Simulation summary

Crystal & Symmetry & Case & Theory & Result \\
\hline
Al2InC & #194 & under 6 GPa & OFR2 & near-Fermi-level density of states (DOS, window half-width ≈ 0.2 eV) 0.130 states/eV per atom \\
GaPtLaSi & #63 & - & r²SCAN & near-Fermi-level density of states (DOS, window half-width ≈ 0.2 eV) 0.404 states/eV per atom; GH 57.51 GPa; aggregate Young's modulus Y (VRH) 146.7 GPa; Poisson's ratio (Voigt–Reuss–Hill average) 0.276; longitudinal sound velocity vl (polycrystalline) 4.616 km s⁻¹; vt (polycrystal) 2.568 km s⁻¹ \\
SrMgAg2In2 & P-3m1 & +1% biaxial strain in the (0001) plane & PBEsol+D3(BJ) & near-Fermi-level density of states (DOS, window half-width ≈ 0.2 eV) 0.436 states/eV per atom \\
Al2CoRh2FeMn2 & #115 & - & PBEsol & near-Fermi-level density of states (DOS, window half-width ≈ 0.2 eV) 0.734 states/eV per atom; degree of spin polarisation around EF 94.50 %; GH 97.28 GPa; aggregate Young's modulus Y (VRH) 252.2 GPa; elastic constant C11 368.3 GPa; elastic constant C12 82.00 GPa \\
Ga8LaSr & #12 & +1% (001) biaxial strain & PBEsol & near-Fermi-level density of states (DOS, window half-width ≈ 0.2 eV) 0.328 states/eV per atom; E_strain 1.251 meV per atom; mean in-plane stress (negative in compression) 0.815 GPa \\
AuAgTi6 & #200 & - & LDA & near-Fermi-level density of states (DOS, window half-width ≈ 0.2 eV) 1.135 states/eV per atom \\
Au3Ni4 & C2/m & on the lattice of Rh3Ni4 & LDA & near-Fermi-level density of states (DOS, window half-width ≈ 0.2 eV) 1.558 states/eV per atom; degree of spin polarisation around EF -49.70 %; largest atomic spin magnetic moment 0.277 μB \\
SnPt6Co & #123 & (001) biaxial strain, ε∥ = +2%, ε⊥ = 0 & PBEsol & near-Fermi-level density of states (DOS, window half-width ≈ 0.2 eV) 1.166 states/eV per atom; degree of spin polarisation around EF -37.87 %; largest atomic spin magnetic moment 2.214 μB; atomic orbital magnetic moment (most magnetic element) 0.054 μB; E_strain 18.62 meV per atom; mean in-plane stress (negative in compression) 9.382 GPa \\